Computed values

BaAg2O2 in #141, Va_Ag center
functional: r2SCAN with HSE06 band edges
zero phonon line (electron capture at charge 0): 2.59 eV
relaxation energy (electron capture at charge 0): 0.46 eV
mean phonon energy (electron capture at charge 0): 38 meV
lower bound on the Huang Rhys factor (electron capture at charge 0): 12.3
classical barrier to nonradiative capture (electron capture at charge 0): 2.46 eV
emission peak if radiative (electron capture at charge 0): 2.13 eV

tetradymite-type Sb2Te2Se, Sb–Te antisite pair, charge: 0
functional: r2SCAN+rVV10
energy to exchange two nearby atoms: 1.06 eV

double perovskite Ba2NiMoO6 in Fm-3m, (100) surface, ending in O over 2 Ba, from the bulk band edges
functional: HSE
electron affinity: 1.2 eV

Y3AlO6 in #36, Mg_Y center, 8b (0.19, 0.39, 0.04)
functional: r2SCAN with HSE06 band edges
unpaired electrons (charge +1): 0.00
unpaired electrons (charge 0): 1
unpaired electrons (charge -1): 0.00

La4N2Se3 in #15, C_N center
functional: r2SCAN+rVV10 with HSE06 band edges
emission width at 300 K (hole capture at charge -1): 0.36 eV

HfCuGa in P63/mmc, (10-10) surface, ending in CuGa over 2 Hf
functional: r²SCAN
surface energy: 2.1 J/m2

beta-trisilicon tetranitride, Va_Si center
functional: r2SCAN with HSE06 band edges
emission width at 300 K (electron capture at charge -3): 0.67 eV

RbLi6(BO3)2F in Pnma, (100) surface, ending in Li4O2 over F, from the bulk band edges
functional: r²SCAN
ionization potential: 4.7 eV